DFT results

Ti₂N₂O (010) surface (Cmc2₁), 12.1 Å film by DFT (PBE) => surface formation energy 1.3 J/m^2
1T-TaS2 (P-3m1), sheet, 2 layers by r2SCAN+D3(BJ) => energy of cleavage 0.5 J/m^2
Li2ZnCdP2 (P-4m2), Sn substituting for P, 12.5% Sn by DFT (PBE) (remark: doubtful) => total spin magnetic moment of the cell 0.098 μ_B, largest local spin magnetic moment μ_spin 0.020 μ_B
ScAl4InN6 (Cm) by PET-OMAD-S (machine-learned potential) => volume per atom 10 Å³/atom
Li₂TaNbO₆ (R3), Hᵢ⁰ center, 40-atom cell, from the pure elements by DFT (PBE) => energy of formation 1.2 eV
Li8Na4Hg3Pb (Pm-3m) by AM05 => computed band gap 0.0 eV
rock-salt NaH (001) surface, 7.2 Å film by HSE06@PBE => electron affinity (EA) 0.8 eV
WMo (Cmmm), (010) surface, 11.1 Å film by PET-OMat-S (machine-learned potential) => surface formation energy 3.0 J/m^2
InGa2SbAs2 (P3m1) by DFT (PBE) (remark: doubtful) => D(E) averaged from about 0.4 eV below to about 0.4 eV above EF 0.037 states/eV per atom
Hf2TiCN2 (P3m1), (11-20) surface, 6.3 Å film by SevenNet-0 (machine-learned potential) => surface formation energy 2.4 J/m^2
Be₂Mg₂ZnO₅ (Imm2) by MACE-MPA-0+D3(BJ) (machine-learned potential) => G_Hill 62.02 GPa, Hill-averaged Young's modulus 161.8 GPa, maximum phonon frequency at Γ (simulation cell) 831.8 cm^-1, mixing enthalpy with respect to Imm2 Be₂Zn₃O₅ and Imm2 Be₂Mg₃O₅ -11.00 meV/atom, Poisson's ratio (Voigt–Reuss–Hill average) 0.304, polycrystalline longitudinal sound velocity 7.770 km/s
Cu₂O (111) surface (Pn3̄m), 9.8 Å film by vdW-DF-C09 => electron affinity (EA) 4.4 eV [experimental value: Cu2O (Pn-3m): electron affinity 3.1 eV (approximate value)]